| compound | case | method | remark | result |
|---|---|---|---|---|
| unsupported 6-cation-layer (010) slab cleaved from ferroelectric o-ZrO2 (Pca21) | c-axis polarization, 3 H2O added to each side of the slab, in-plane cell area 27 Å² | r2SCAN+rVV10 | not checked against measurements; some molecules are loosely bound and turn easily; sensitive to the arrangement of H | absolute difference in E_vac between the top and bottom surfaces 0.01 eV; change in ionization potential relative to the bare film (from the bulk VBM, averaged over both surfaces) -1.29 eV |
| freestanding Hf0.5Zr0.5O2 membrane with (-101) faces and 8 cation layers, derived from the monoclinic P21/c polymorph | Hf and Zr on alternating planes, each surface covered with 3 HF per 35 Å² cell | PBEsol on r2SCAN+rVV10 geometries | not checked against measurements; sensitive to the arrangement of H | absolute difference in E_vac between the top and bottom surfaces 0.00 eV |
| isolated HfO2(111) slab of 5 cation planes built from the cubic P-43m phase | 4 H2O adsorbed on each surface per 44 Å² cell | LDA on r2SCAN+rVV10 geometries | not checked against measurements; the film left that phase as it relaxed, and what it became depends on the search; some molecules are loosely bound and turn easily; sensitive to the arrangement of H | absolute difference in E_vac between the top and bottom surfaces 0.46 eV |
| a free-standing (100) film of 6 cation layers cut from β (C2/m) Ga2O3 | indexed on a 12.2 × 3.0 × 5.8 Å cell, 2×1 cell, with 2 HF taken up on each face per 35 Å² cell | r2SCAN on r2SCAN+rVV10 geometries | not checked against measurements; sensitive to the arrangement of H | absolute difference in E_vac between the top and bottom surfaces 0.01 eV |